Within r²SCAN+rVV10, SrLuAgTe3 (space group P21/m) is found to have a computed E_gap of 0.92 eV. Y4Ge (space group P-3m1) was studied in r2SCAN meta-GGA, where its volume equals 31.1 A^3/atom. YFeScCrN4 (space group Imma) was studied in r2SCAN meta-GGA, where its computed E_gap equals 0.00 eV. Within r²SCAN+U, CrOsO4 (space group Pnc2) is found to have a largest local moment of 2.33 μB and a spontaneous magnetization of 0.00 T. MoFeC (space group Fdd2) was studied in r2SCAN meta-GGA, where its heat of formation equals 0.08 eV per atom. Within r²SCAN+rVV10, La2(Te2O4)(SO4)2 (space group P-1) is found to have a volume of 14.6 A^3/atom. TlNdVN3 (space group P21/c) (no spin) was studied in r2SCAN meta-GGA, where its volume equals 15.7 A^3/atom. Within r²SCANh, MgBeH4 (space group Cmcm) is found to have a mass loss as H2 in the first decomposition step of 5.40 %. Within r2SCAN meta-GGA, the (031) facet of OsSb2O6 (space group P-1) is found to have a surface energy per unit area of 0.86 J/m². CaMnFe4O8 (space group R3m) was studied in r²SCAN+U, where its ρ equals 4.54 g/cm³ and its energy relative to the most stable decomposition products equals 90 meV atom⁻¹. BeSnBi2 (space group I4/mmm) was studied in r²SCAN+rVV10, where its ρ equals 8.69 g/cm³, its energy relative to the most stable decomposition products equals 381 meV atom⁻¹, its cohesive energy equals 2.73 eV per atom and its DOS at the Fermi level equals 0.47 per eV per atom. Experiment gives NiO(OH) (phase not stated) a formation enthalpy of -391.2 kJ/mol, or -1.014 eV/atom (298 K). nickel oxyhydroxide (NiO(OH)) (space group Cm) was studied in r²SCAN+U, where its heat of formation equals -1.00 eV per atom.